HISS gives Cu3IrIn8 (Pm-3m) a mean atomic volume of 21.0 Å^3/atom. PBEsol+SOC gives tetragonal NpMn2Ge2 (I4/mmm) (remark: not the ground state) a theoretical E_gap of 0.00 eV. DFT (PBEsol) predicts that Hf2CoNiSi2Ge2 (P1) (P1 order with 38% unlike pairs) has an electronic DOS in a window of about ±0.4 eV centered on the Fermi energy of 0.387 states/eV per atom and a total energy minus that of the Pm configuration in which 75% of pairs are unlike of -5.789 meV/atom. HSE06 hybrid DFT predicts that Ti4PbSiN2 (P-6m2) has a minimum optical phonon frequency ω_min at the Γ point (imaginary modes negative) of 63.51 1/cm. PET-OMAD-S (machine-learned potential) gives orthorhombic Sc4In3S (Cmmm) (remark: without LO-TO splitting) a highest phonon wavenumber at q = 0 (without LO–TO splitting) of 337 1/cm. TASK gives cubic Rb2MgZnF6 (Fm-3m) a CBM effective mass of 0.62 mₑ. r2SCAN meta-GGA gives orthorhombic LaSc2Si4 (Immm) an electronic DOS in a window of about ±0.2 eV centered on the Fermi energy of 0.415 states/eV per atom. PET-MAD-S 1.6 (machine-learned potential) gives Mg4Ga2N (I41/amd) an E_form of -0.44 eV/atom. HSE06 hybrid DFT predicts that AgZnInTe3 (Cm) has a theoretical E_gap of 0.97 eV. MACE-MPA-0 (machine-learned potential) predicts that tetragonal Zr8W (I4/mmm) has a minimum optical phonon frequency ω_min at the Γ point (imaginary modes negative) of -36.00 1/cm. rev-vdW-DF2 gives monoclinic tungsten oxytrichloride (C2/m) a mean atomic volume of 21.9 Å^3/atom. HSE06+D3(BJ) predicts that orthorhombic Nb2MoWS8 (Pmm2) has an electronic DOS in a window of about ±0.4 eV centered on the Fermi energy of 0.321 states/eV per atom. DFT (PBEsol) predicts that monoclinic FeCo3Pt (P21/m) (+1.5% (001) biaxial strain) has an electronic DOS in a window of about ±0.2 eV centered on the Fermi energy of 0.945 states/eV per atom, a spin polarisation of the electronic states near the Fermi level of -58.33 %, a largest atomic spin magnetic moment of 2.704 Bohr magnetons, an energy relative to the unstrained structure of 4.871 meV/atom and a mean in-plane normal stress in the tension-positive convention of 4.331 GPa. rMS-RPBEl predicts that rocksalt cobalt mononitride has an electronic DOS in a window of about ±0.4 eV centered on the Fermi energy of 0.803 states/eV per atom. PET-OMat-S (machine-learned potential) gives Y3Au2Mg3 (P-62m) a mean atomic volume of 25.0 Å^3/atom. PET-OMAD-S (machine-learned potential) predicts that Pb4MgSe4Te (R3m) has a mean atomic volume of 27.8 Å^3/atom. GW (G0W0@PBEsol) predicts that rhombohedral Ca2SbTaO6 (R-3) (at a pressure of 6 GPa) has a theoretical minimum direct energy gap of 2.021 eV. DFT (PBEsol) predicts that monoclinic RhCo2Ni8 (C2/m) has a min. Ni–1NN distance of 2.413 Å and a first-shell Ni bond distance (max.) of 2.552 Å. PBEsol+DMFT predicts that tetragonal FePt2Ni (P4/mmm) (+6.75% shear deformation between [110] and [001]) has a long-time d-shell moment in the paramagnet (maximum over sites) of 2.817 Bohr magnetons and a largest instantaneous d-shell magnetic moment of 2.980 Bohr magnetons. DFT (PBEsol) gives CsNaOsO4 (I-4) (-1% uniaxial strain along [001]) a theoretical minimum direct energy gap of 1.212 eV. HSE06+D3 predicts that monoclinic W2Mo2S2Te5Se (Cm) (+3% (001) biaxial strain) has a cell parameter a of 11.98 Å, a lattice parameter b of 6.935 Å, a c lattice constant of 8.095 Å, a D_calc of 7.749 g cm⁻³, an average nearest-neighbor distance of 2.551 Å and a min. W–1NN distance of 2.423 Å. HSE06 hybrid DFT gives cubic CrPt12 (Im-3) (remark: not the ground state; doubtful: it includes the strain energy of another functional's geometry) an E_form of 0.01 eV/atom. DFT (PBEsol) predicts that In3Te2 (R-3m) has a mean atomic volume of 29.7 Å^3/atom. r2SCAN meta-GGA gives tetragonal AgCuAl2S4 (I-42m) (at a pressure of 10 GPa) a direction-averaged hole mass m_h (harmonic mean) of 0.651 mₑ.